Simulation summary

formula; system; method; remark; result
gas-phase dissociative ionization e⁻ + MoMe(CO)2 → MoMe(CO) + CO⁺ + 2 e⁻; -; ωB97M-V//ωB97X-D3(BJ); not checked against measurements; thermochemical reaction threshold ΔE(0 K) 15.68 eV
Ir(111)-(2×2) with 0.25 ML of O in fcc sites; "surface Ir atom (bonded to H and 9 Ir, and to Si of the adsorbate; 1.1 Å below the adsorbate-free surface's top heavy atom; one of 2 alike) beside reacted SiH3 (split into Si (on Ir and O), OH (with O from the slab, with no bond to the surface) and 2 × H (on Ir)), coverage 0.98 per nm²"; PBEsol ΔSCF on r²SCAN+rVV10 geometries; "its lab check passed, but had no case like this; other products may be lower"; "Ir 4f7/2 binding energy (referenced to the Fermi level, calibrated to one measured line) 60.63 eV; ΔBE(Ir 4f7/2) vs. the substrate peak -0.18 eV"
the gas-phase dissociation Cu(OiPr)⁺ → Cu + OiPr⁺ (rearranged); -; ωB97M-V//ωB97X-D3(BJ); "not checked against measurements; unsure, as CCSD(T) disagrees"; dissociation energy (T = 0 K) 0.08 eV
hcp Ru(0001) / C40 TaSi2(0001) junction; listed from the bottom up, matched at 3:1 surface cells, strained by up to 1%, close-packed rows parallel; r2SCAN; an idealized interface; "Q_Bader/A of the lower Ru -4.6 e/nm²; net charge per unit area of the upper TaSi2 from Bader analysis 4.6 e/nm²"